{"formula": "CaCoSb2", "case": "slab model of the (101) surface, thickness ≈ 8 Å, indices referred to the ordered cell", "xc": "PBEsol+DMFT", "calculated energy gap [eV]": 0.00}
{"formula": "potassium hexabromoiridate(IV)", "sg": "C2/m", "case": "(001)-oriented surface, 5.9 Å thick film", "xc": "HSE06", "remark": "doubtful", "calculated energy gap [eV]": 1.05}
{"formula": "Se3Sn2Te3Ti", "sg": "P1", "xc": "PBEsol+DMFT", "calculated energy gap [eV]": 0.00}
{"formula": "Nb2S7Se3Sn3", "sg": "Cm", "xc": "HSE06+D3(BJ)", "calculated energy gap [eV]": 0.32}
{"formula": "GeMgPdPt", "sg": "F-43m", "case": "(110)-oriented surface, 8.8 Å thick film", "xc": "HSE06", "calculated energy gap [eV]": 0.00}
{"formula": "C5HfTa3W", "sg": "I4mm", "case": "(110)-oriented surface, 6.7 Å thick film", "xc": "HSE12s", "calculated energy gap [eV]": 0.00}
{"formula": "Ag2S6Sc2Sn", "sg": "C2/m", "case": "(010)-oriented surface, 5.6 Å thick film", "xc": "PBEsol", "calculated energy gap [eV]": 0.81}
{"formula": "MgNi4Sc5", "sg": "P4/mmm", "case": "(101)-oriented surface, 12.4 Å thick film", "xc": "HSE06", "calculated energy gap [eV]": 0.00}
{"formula": "Fe4Rh5Zn", "sg": "P4/mmm", "case": "(110)-oriented surface, 8.4 Å thick film", "xc": "WC", "calculated energy gap [eV]": 0.00}
{"formula": "MgYAuAg", "sg": "F-43m", "case": "(110) surface, 9.7 Å film", "xc": "HSE06", "calculated energy gap [eV]": 0.00}
{"formula": "magnesium iodide", "sg": "R-3m", "case": "2D sheet, 1-layer slab", "xc": "HSE06+D3", "calculated energy gap [eV]": 4.62}
{"formula": "As4B2GaIn", "sg": "P1", "case": "(010)-oriented surface, 5.5 Å thick film", "xc": "HSE06", "calculated energy gap [eV]": 0.48}
{"formula": "Rb2CdZn2O4", "sg": "C2/m", "case": "(110) surface, 13.1 Å film", "xc": "PBEsol", "remark": "doubtful: the cells may differ in a second way, such as a distortion that only some of them made, so their differences needn't come from the stated change", "calculated energy gap [eV]": 1.66}
{"formula": "F6Hg2TlW", "sg": "Immm", "case": "(010)-oriented surface, 7.8 Å thick film", "xc": "HISS", "calculated energy gap [eV]": 0.00}
{"formula": "SrLa2", "sg": "P-3m1", "xc": "TM", "calculated energy gap [eV]": 0.00}
{"formula": "Ga5NP3As", "sg": "R3m", "case": "(11-20) surface, 5.6 Å film", "xc": "HSE06", "calculated energy gap [eV]": 1.20}
{"formula": "RhCu", "sg": "I41/amd", "xc": "HSE12", "calculated energy gap [eV]": 0.00}
{"formula": "CaGaInPd2", "sg": "P4/nmm", "case": "(100)-oriented surface, 8.7 Å thick film", "xc": "MS-B86bl", "calculated energy gap [eV]": 0.00}
{"formula": "PtAu4Ag4", "sg": "I4/mmm", "case": "(001) surface, 4.1 Å film", "xc": "HSEsol", "calculated energy gap [eV]": 0.00}
{"formula": "ordered W0.75Mo0.25C", "sg": "P-6m2", "case": "(11-20)-oriented surface, 7.2 Å thick film", "xc": "rev-vdW-DF2", "calculated energy gap [eV]": 0.00}
{"formula": "Cu4P2Sc", "case": "slab model of the (11-20) surface, thickness: approx. 8 Å, indexing: ordered cell, substitution: Co for outermost Cu", "xc": "HSE12", "calculated energy gap [eV]": 0.00}
{"formula": "Ag2Te3", "sg": "Immm", "case": "(001) surface, 5.0 Å film", "xc": "r²SCAN+SOC", "calculated energy gap [eV]": 0.00}
{"formula": "Ti5RhSb2", "sg": "I4/mcm", "case": "(101) surface, 4.6 Å film", "xc": "HSE06", "calculated energy gap [eV]": 0.00}
{"formula": "GaN6Sc5", "sg": "C2/m", "case": "(010)-oriented surface, 9.4 Å thick film", "xc": "HSEsol", "calculated energy gap [eV]": 1.98}
{"formula": "AlLaSi2", "sg": "P-3m1", "case": "(11-20)-oriented surface, 10.4 Å thick film", "xc": "PBEsol", "calculated energy gap [eV]": 0.00}
{"formula": "ScHf2Zr4", "sg": "R-3m", "case": "(11-20) surface, 4.8 Å film", "xc": "HSE06", "calculated energy gap [eV]": 0.00}
{"formula": "MgPdY", "sg": "P-62m", "case": "(10-10)-oriented surface, 6.4 Å thick film", "xc": "r²SCAN+D3(BJ)-ATM", "calculated energy gap [eV]": 0.00}
{"formula": "SSb6Se3Te5", "sg": "Cm", "case": "2D sheet, 1-layer slab", "xc": "HISS", "calculated energy gap [eV]": 1.22}
{"formula": "UBiTe", "sg": "P4/nmm", "case": "(100) surface, 6.5 Å film", "xc": "HSE06", "calculated energy gap [eV]": 0.00}
{"formula": "N2S2SiV2", "sg": "P-6m2", "case": "(11-20)-oriented surface, 6.0 Å thick film", "xc": "HSE06", "remark": "doubtful", "calculated energy gap [eV]": 0.67}
{"formula": "Bi2O2S3Sr2", "sg": "C2/m", "case": "(010)-oriented surface, 7.9 Å thick film", "xc": "HSE06", "calculated energy gap [eV]": 2.78}
{"formula": "Cd4MgS3SeTe", "sg": "Cm", "xc": "TASK", "calculated energy gap [eV]": 2.36}